Calculated properties

* B20 AlPt(001) surface [P2_13, no. 198], 4.9 Å film: SevenNet-0 (machine-learned potential) surface energy 1.2 J/m²
* tetragonal YLa4Se5(001) surface [I4/m, no. 87], 9.0 Å film: PBEsol surface energy 0.5 J/m²
* monoclinic Pt2BaSb2(110) surface [C2/m, no. 12], 19.1 Å film: MACE-MPA-0 (machine-learned potential) surface energy 0.5 J/m²
* hexagonal InAuZr(11-20) surface [P6_3/mmc, no. 194], 4.8 Å film: PBEsol surface energy 1.4 J/m²
* monoclinic SnInSr2(100) surface [P2_1/m, no. 11], 12.5 Å film: r2SCAN surface energy 0.7 J/m²
* tetragonal Zn2OS(110) surface [I-42d, no. 122], 3.5 Å film: rMS-RPBEl (remark: doubtful: it includes the strain energy of another functional's geometry) surface energy 0.3 J/m²
* orthorhombic Ga4InP4Sb(100) surface [Imm2, no. 44], 7.9 Å film: r2SCAN+SOC (remark: doubtful: it includes the strain energy of another functional's geometry) surface energy 0.7 J/m²
* Nb5Mo4Ru [P4/mmm], (110) surface, 6.8 Å film: r2SCAN surface energy 2.8 J/m²